Simulation summary

Ir(111)-(2×2)-O (θ = 1/4, fcc sites), surface O atom (bonded to 3 Ir, and to B of the adsorbate; level with the adsorbate-free surface's top heavy atom) beside intact adsorbed BMe3, areal coverage of 0.98 per square nanometer | r2SCAN+rVV10 | shortest O–Ir bond length 2.06 Å | maximum O–Ir bond length 2.07 Å | O–B bond length to the adsorbate 1.67 Å